## α-cristobalite SiO2(101) with 4.9 single silanols per nm², Sr atom (bonded to 10 C, and to 3 O of the surface) of intact adsorbed SrCp2, coverage 0.61 per nm²
r2SCAN on r2SCAN+rVV10 geometries results
Sr Bader charge (ground state): 1.57 e
Q_Bader of Sr (final state, incl. core-hole charge): 2.05 e
Bader electrons gained by the adsorbate upon core-hole creation (overestimates the charge transfer): 0.10

## an extra Sr atom in organosilicate glass (SiCOH) with one methyl group to three Si, charge +2, mean over cells' lowest sites
r2SCAN results
remark: the glass is a bond-switching model
Bader charge of Sr: 1.71 e
net magnetic moment (spin): 0.0 μB